Simulation summary

orthorhombic Hf2ZrRhAu2Al3 (Amm2), (010) surface plane, 5.8 Å slab
functional: optB88-vdW
vacuum work function: 3.87 eV

rhombohedral Rh2Co3 (R-3m), (10-11) surface plane, 11.2 Å slab
functional: DFT (PBEsol)
vacuum work function: 4.72 eV

hexagonal GdPdSb (P63mc), (10-10) surface plane, 15.8 Å slab
functional: BEEF-vdW
vacuum work function: 4.55 eV

orthorhombic Y4ZnGa3 (Imm2), (010) surface plane, 10.7 Å slab
functional: DFT (r2SCAN)
vacuum work function: 3.39 eV

cubic PtBiSe (P213), (001) surface plane, 9.7 Å slab
functional: DFT (r2SCAN)
vacuum work function: 4.49 eV

orthorhombic MnZn2N3 (Cmc21), (100) surface plane, 9.4 Å slab
functional: DFT (PBEsol)
remark: not the ground state
vacuum work function: 4.29 eV

Pd2Au2Bi, thin film exposing the (100) face, ~14 Å thick, indexed on the ordered crystal's axes
functional: DFT (LDA)
vacuum work function: 5.15 eV

tetragonal LaRuPdSi2 (I-4m2), (100) surface plane, 10.3 Å slab
functional: MGGAC
vacuum work function: 4.02 eV

CrAl12, thin film exposing the (001) face, ~8 Å thick, outermost Al replaced by Si
functional: DFT (r2SCAN)
vacuum work function: 4.40 eV

trigonal CoSb2O6 (P-31m), (10-11) surface plane, 9.4 Å slab
functional: DFT (PBEsol)
remark: not the ground state; doubtful
vacuum work function: 5.94 eV

AlPSiS, neutral Si-on-Al antisite defect (SiAl) in a sheet, 48 atoms per supercell
functional: DFT (PBEsol)
remark: doubtful
vacuum work function: 4.36 eV

Au4Al (Cmmm), (010) surface, 4.9 Å film
functional: hybrid DFT (HSE06)
vacuum work function: 4.65 eV